Compound	Theory	Remark	Surface reaction energy ΔE, each adsorbate in its own cell [eV]
reaction cyclo[C(CH3)(SiCl)CHCHCHCH]* → cyclo[C(CH3)(Si)CHCHCHCH]* + Cl* on Si-terminated HfSi(210) (axes b < c < a)	RPBE//rev-vdW-DF2	not checked against measurements	0.00
surface reaction CH2CH(CH)O* + O* ⟶ CHCH(CH)O* + OH* on the Ir(100) slab	rev-vdW-DF2	not checked against measurements	-0.07